Simulation summary

hybrid DFT (HSE06) gives an O atom (bonded to 2 Hf at 2.10 to 2.33 Å and 2 Zr at 2.11 to 2.23 Å; 2.1 Å from the defect's centre; 3.0 Å into the orthorhombic Hf0.5Zr0.5O2 from the interface) at interstitial H (charge -1; 3.4 Å into the orthorhombic Hf0.5Zr0.5O2 from the interface) in a stack of (100)-oriented orthorhombic Hf0.5Zr0.5O2 on amorphous SiO2 (remark: one small model of the interface; the alloy is an ordered stand-in) a ground-state IAO charge of O of -0.78 e. hybrid DFT (HSE06) predicts that an O atom (bonded to 1 Si at 1.61 Å and 2 Hf at 2.11 to 2.26 Å; 0.4 Å into the amorphous SiO2 from the SiO2/HfO2 interface nearest the channel's lower face) in a stack of HfO2/SiO2/Si0.75Ge0.25(001) (channel strained to Si) (remark: one small model of the interface; the alloy is an ordered stand-in) has a ground-state IAO charge of O of -0.85 e.